DFT results

PBEsol predicts that PdCu4Al2 [R-3m, #166] (wavelength: 800, thickness: 10) has a color coordinate b* of 21, a chroma √(a*² + b*²) of 30, a total solar absorptance of a smooth, flat surface of 24 %, a visible light transmittance of a film 10 nm thick of 62 %, a hyperbolic window width ΔE of 0.00 eV and a difference in reflectivity between polarization directions at a wavelength of 800 nm of 2 points.
PBEsol gives HgNb3S6 [P-6m2, #187] (wavelength: 555, thickness: 200) a color coordinate b* of 0.00, a chroma √(a*² + b*²) of 10, a total solar absorptance of a smooth, flat surface of 57 %, a visible light transmittance of a film 200 nm thick of 0.0 %, a hyperbolic window width ΔE of 0.00 eV and a difference in reflectivity between polarization directions at a wavelength of 555 nm of 5 points.
PBEsol gives PdPb2 [Fm-3m, #225] (wavelength: 633, thickness: 10) a color coordinate b* of 22, a chroma √(a*² + b*²) of 22, a total solar absorptance of a smooth, flat surface of 21 %, a visible light transmittance of a film 10 nm thick of 41 %, a hyperbolic window width ΔE of 0.00 eV and a difference in reflectivity between polarization directions at a wavelength of 633 nm of 0 points.
PBEsol predicts that Mg2Ag2In [R3m, #160] (wavelength: 300, thickness: 10) has a color coordinate b* of -3, a chroma √(a*² + b*²) of 3, a total solar absorptance of a smooth, flat surface of 22 %, a visible light transmittance of a film 10 nm thick of 14 %, a hyperbolic window width ΔE of 0.00 eV and a difference in reflectivity between polarization directions at a wavelength of 300 nm of 2 points.
PBEsol gives Li3Ti2O5 [C2/m, #12] (wavelength: 633, thickness: 200) a color coordinate b* of -3, a chroma √(a*² + b*²) of 8, a total solar absorptance of a smooth, flat surface of 70 %, a visible light transmittance of a film 200 nm thick of 22 %, a hyperbolic window width ΔE of 1.10 eV and a difference in reflectivity between polarization directions at a wavelength of 633 nm of 19 points.
PBEsol predicts that MgPtGe [Pnma, #62] (wavelength: 633, thickness: 10) has a color coordinate b* of 20, a chroma √(a*² + b*²) of 20, a total solar absorptance of a smooth, flat surface of 30 %, a visible light transmittance of a film 10 nm thick of 40 %, a hyperbolic window width ΔE of 0.00 eV and a difference in reflectivity between polarization directions at a wavelength of 633 nm of 10 points.
PBE predicts that CsMo3S3 [P6_3/m, #176] (wavelength: 633, thickness: 10) has a color coordinate b* of -5, a chroma √(a*² + b*²) of 7, a total solar absorptance of a smooth, flat surface of 64 %, a visible light transmittance of a film 10 nm thick of 33 %, a hyperbolic window width ΔE of 0.40 eV and a difference in reflectivity between polarization directions at a wavelength of 633 nm of 16 points.
r²SCAN+rVV10 predicts that Hg4ZrCl5 [Cmmm, #65] (wavelength: 633, thickness: 10) has a color coordinate b* of 13, a chroma √(a*² + b*²) of 14, a total solar absorptance of a smooth, flat surface of 59 %, a visible light transmittance of a film 10 nm thick of 81 %, a hyperbolic window width ΔE of 2.48 eV and a difference in reflectivity between polarization directions at a wavelength of 633 nm of 73 points.
PBEsol predicts that BaSb2Te [P4/mmm, #123] (wavelength: 633, thickness: 10) has a color coordinate b* of 7, a chroma √(a*² + b*²) of 7, a total solar absorptance of a smooth, flat surface of 26 %, a visible light transmittance of a film 10 nm thick of 30 %, a hyperbolic window width ΔE of 0.00 eV and a difference in reflectivity between polarization directions at a wavelength of 633 nm of 8 points.
PBEsol gives MgPt2Al2 [P-3m1] (wavelength: 633, thickness: 10) a color coordinate b* of -10, a chroma √(a*² + b*²) of 14, a total solar absorptance of a smooth, flat surface of 40 %, a visible light transmittance of a film 10 nm thick of 40 %, a hyperbolic window width ΔE of 0.00 eV and a difference in reflectivity between polarization directions at a wavelength of 633 nm of 1 points.
PBEsol predicts that BaMg2Hg2 [I4/mmm, #139] (wavelength: 555, thickness: 10) has a color coordinate b* of 5, a chroma √(a*² + b*²) of 5, a total solar absorptance of a smooth, flat surface of 30 %, a visible light transmittance of a film 10 nm thick of 34 %, a hyperbolic window width ΔE of 0.00 eV and a difference in reflectivity between polarization directions at a wavelength of 555 nm of 16 points.
PBEsol predicts that Sc2ZrAlC2 [P6_3/mmc, #194] (wavelength: 633, thickness: 10) has a color coordinate b* of 2, a chroma √(a*² + b*²) of 4, a total solar absorptance of a smooth, flat surface of 45 %, a visible light transmittance of a film 10 nm thick of 37 %, a hyperbolic window width ΔE of 0.00 eV and a difference in reflectivity between polarization directions at a wavelength of 633 nm of 0 points.